{"formula": "freestanding ZrO₂ membrane with (010) faces and 6 cation layers, derived from the polar oIII polymorph (Pca2_1)", "case": "in-plane variable-cell relaxation, area A taken as cut, bare surfaces, polar axis ∥ [001]", "xc": "one-shot HSE06 on r²SCAN+rVV10 orbitals and geometries", "remark": "not checked against measurements", "surface energy σ (mean of both faces) [J/m2]": 1.7, "E − E(bulk monoclinic P21/c) [meV per cation]": 544.1, "bulk energy of the parent phase with respect to monoclinic P21/c bulk [meV per cation]": 62.4}